## Ba4Se3S5 [P1]
MACE-MPA-0+D3(BJ) (machine-learned potential) results
bulk modulus: 37 GPa

## orthorhombic Y2Re4SiGeC2 [Amm2]
MACE-MPA-0 (machine-learned potential) results
bulk modulus: 176 GPa

## orthorhombic MnFeNi2 [Pmmm]
MEAM (force field) results
bulk modulus: 173 GPa

## In8TeSeS6 [Cm]
PBE results
bulk modulus: 16 GPa

## orthorhombic Al3PAs2 [Imm2]
PBE results
bulk modulus: 72 GPa

## YSiGeTaO8 [I-4m2]
MACE-MPA-0 (machine-learned potential) results
bulk modulus: 179 GPa

## cubic SnPb3SeS3 [Pm-3m]
PET-MAD-S 1.6 (machine-learned potential) results
bulk modulus: 54 GPa

## Y2CoAgSb2 [R3m]
PBEsol results
bulk modulus: 92 GPa